Crystal & Symmetry & Case & Theory & Remark & Result \\
\hline
the reaction SiC* → C* + Si* on Si-terminated MnP-type RhSi(011) (axes b < a < c) & - & - & harmonic transition-state theory on RPBE//rev-vdW-DF2 & - & log10 of the backward rate constant in site⁻¹ s⁻¹ at 300 °C and unit coverages 9.3 \\
N dopant at the O site of amorphous In-Zn-O with cation ratio In:Zn = 2:1 & - & site: O, original bond lengths: O–Zn 1.94 and 2.03 Å, O–In 2.19 and 2.20 Å & r2SCAN & a learned potential made the glass; not checked against measurements, and a related check on crystals missed; a single hole may be bound too weakly; one site in one model & charge-state transition level (+1/0) under the CBM 0.40 eV; charge-state transition level (+1/0) referenced to the VBM 0.44 eV \\
the gas-phase dissociative electron attachment e⁻ + AlMe(dmae) → Al(dmae) + CH3⁻ & - & dmae: 2-dimethylaminoethoxo & B2GP-PLYP-D3(BJ)//ωB97X-D3(BJ) & not checked against measurements & thermochemical onset at 0 K 1.83 eV \\
reaction CNH2* → CNH* + H* on Si-terminated ZrSi2(021) (axes c < a < b) & - & - & r²SCAN+rVV10//rev-vdW-DF2 & the same calculation in rev-vdW-DF2 missed its lab check & E_a from the adsorbed reactant 0.85 eV \\
zinc-blende GaAs & F-43m & Si on Ga's site next to a vacancy of As, net spin 1 μB at charge +1 and 0 μB at charge 0 & HSE06 & one charge is never the lowest (negative U); such barriers missed their lab check, and real ones can be far lower & Marcus barrier height for electron trapping at the defect with charge +1 0.55 eV; E_b (Marcus), hole capture, q = 0 0.00 eV \\
one Ti atom on free-standing graphene with a divacancy whose 4 rim atoms each carry one H & - & - & rev-vdW-DF2 on r²SCAN+rVV10 geometries & the same calculation in r2SCAN+rVV10 missed its lab check & adsorption energy at the most stable site, relative to the isolated atom (positive = bound) 2.95 eV; transition-state energy for penetration relative to the free atom -2.51 eV; energy change from an adatom on the pristine sheet to the most stable site -1.18 eV; E_TS for penetration vs. adatom on the pristine sheet -0.75 eV \\
the reaction MoCp(NO)* → Mo(Cp)* + NO* on Mo(111) & - & - & harmonic transition-state theory on rev-vdW-DF2 & this method missed its lab check on barriers; only an estimate, as no saddle converged; a reactant or product has no intact minimum & log10 of the backward rate constant in site⁻¹ s⁻¹ at 300 °C and unit coverages 4.2 \\
Ba2Pd & Pnma & crystal structure from r2SCAN, cell edges b, a, c in order of increasing length & r²SCAN + SOC + Boltzmann transport with a constant mean free path & the same calculation in r2SCAN missed its lab check; so anisotropic that a polycrystal's value can lie far from the mean & ordinary low-field Hall coefficient R_H for B ∥ a at 295 K (negative for electrons) 7.76 ×10⁻¹⁰ m³/C; ordinary Hall coefficient for B ∥ b and ω_cτ ≪ 1 at 295 K (R_H < 0 for electrons) 7.12 ×10⁻¹⁰ m³/C; normal Hall coefficient at 295 K in a weak magnetic field parallel to c (negative for n-type conduction) 2.77 ×10⁻¹⁰ m³/C; 295 K ordinary Hall coeff. (low field, avg. over directions, − for electrons, + for holes) 5.88 ×10⁻¹⁰ m³/C \\
otherwise H-covered Si(001)-2×1 & - & reaction SiH2* → Si* + H2(g) (elimination from an adsorbed fragment; the group's H leaves with one of its own H atoms) bridging neighbouring atoms of two dimers in one row (Si and Si), 2.36 nm² cell & r²SCAN+rVV10 & not checked against measurements & E_a 1.96 eV; reverse activation energy from the adsorbed products 0.67 eV \\
gas-phase reaction BiH2(tBu) → BiH + isobutane & - & - & r²SCAN-D4//PBE0-D3(BJ) & not checked against measurements; spin-orbit coupling is treated only roughly & enthalpy of reaction at 298 K -25.1 kJ/mol \\
breakdown of Co(CH2CHCH2)(CO)2 already adsorbed on Co/Si-terminated CoSi(100) into Co(CH2CHCH2)(CO)* and CO* & - & - & optB88-vdW//rev-vdW-DF2 & this method puts whole depositions too far uphill & reaction energy E_rxn, non-interacting separate adsorbates -0.57 eV \\
wurtzite Al0.67Sc0.33N with La on 2.08% of the cation sites & - & stress-free, one quasi-random Al31Sc16LaN48 cell & LDA & - & ε_⊥(0) relative to c at fixed strain 10.30; low-frequency dielectric constant for E ∥ c, clamped cell 14.32 \\
first intermediate in the aqueous cleavage of the Si-N bond of Si(SiH3)(NH2)2-NHSiH3 (a cluster model of silicon-rich nitride) by water & - & 3 further explicit waters, in pure water, associative path; at this point: adduct & B3LYP-D4/C-PCM & - & distance between the central Si and the leaving N 1.744 Å; interatomic distance between Si and O in the new bond 1.767 Å; angle θ between the newly formed bond and the bond to the leaving group (LG) 95 degrees \\
tungstenite (tungsten disulfide) & P6_3/mmc & tungsten-site silver (AgW) & r²SCAN+rVV10 with HSE06 band edges & less sure for a partly filled d or f shell; a lower state may be missing & charge-state transition level (-1/-2) referenced to the VBM 1.20 eV; charge-state transition level (-1/-2) under the CBM 0.38 eV \\
aqueous cleavage of the Si-O bond of Si(OH)2(O⁻)-OSiH3 (a cluster model of SiO2 in an alkali) by HF with H3O⁺ & - & 3 extra explicit H2O, [preassociated etchant] = 1 M, associative mechanism & ωB97M-V/C-PCM//B3LYP-D4 & this method missed its lab check & Gibbs free energy of the reactant complex relative to the separated reactants at 25 °C -106.7 kJ/mol; Gibbs energy of activation Δ‡G for TS1 measured from the isolated reactants (formation of the Si-F bond, 25 °C) -69.4 kJ/mol; ΔG(INT1, adduct) at 25 °C relative to separated reactants -93.5 kJ/mol; ΔG of TS2 vs. separated reactants (H transfer, 25 °C) -90.1 kJ/mol; Gibbs free energy change from the separated reactants to the second intermediate, an adduct, at 25 °C -92.5 kJ/mol; ΔG_PC relative to isolated reactants (T = 25 °C) -126.7 kJ/mol \\
a-InGaZnO4 model prepared by cooling at 3 K/ps & - & O atom (bonded to 1 In and 3 Zn at 1.94 to 2.11 Å), undefected host, quenched structure no. 7 & r²SCAN with semicore states & such values missed their lab check; a learned potential made the glass & C_Q (e²qQ/h) of ¹⁷O -1.85 MHz \\